DFT results

Q: What does PBE give for Cs<sub>2</sub>SnBrI<sub>5</sub> [I4mm] (remark: doubtful: it includes the strain energy of another functional's geometry)?
A: The ΔE<sub>f</sub> is -1.1 eV atom⁻¹.

Task: estimate the MACE-MPA-0 (machine-learned potential) result for WHf<sub>2</sub>ZrS<sub>5</sub>Se<sub>3</sub> [Pm] (remark: doubtful: it includes the strain energy of another functional's geometry).
Answer: ΔE<sub>f</sub> -1.1 eV atom⁻¹

Task: estimate the PBE result for Mg<sub>5</sub>ZnTe<sub>6</sub> [P31m] (remark: doubtful: it includes the strain energy of another functional's geometry).
Answer: ΔE<sub>f</sub> -0.8 eV atom⁻¹

Task: estimate the r2SCAN result for Ga<sub>2</sub>PSb [Ima2].
Answer: ΔE<sub>f</sub> -0.3 eV atom⁻¹